Computed values

C15H17N3O3S (P-1) | r²SCAN+rVV10 | formation energy from the elements -0.17 eV per atom
CeSe2I2 (C2/m) | r²SCAN+rVV10 | formation energy from the elements -1.23 eV per atom
Sc5CoNi4 (P4/mmm) | r²SCAN | formation energy from the elements -0.43 eV per atom
Al2Se2S (Imm2) | r²SCAN+rVV10 | formation energy from the elements -1.06 eV per atom
Sr2PtO4 (I41/acd) | r²SCAN | formation energy from the elements -2.11 eV per atom
Ag2CdCl4 (I-42m) | r²SCAN+rVV10 | formation energy from the elements -0.90 eV per atom
Tl2AcSbTe4 (P2/m) | r²SCAN+rVV10 | formation energy from the elements -0.75 eV per atom
BaIr2GaB (I4mm) | r²SCAN | formation energy from the elements -0.60 eV per atom
C2H4N4S (P21/c) | r²SCAN+rVV10 | formation energy from the elements -0.13 eV per atom
C10H14O5 (P-1) | r²SCAN+rVV10 | formation energy from the elements -0.41 eV per atom
Ba2Ag3Zn4In (P-4m2) | r²SCAN | formation energy from the elements -0.23 eV per atom
Ir2Al5 (P63/mmc) | r²SCAN | formation energy from the elements -0.81 eV per atom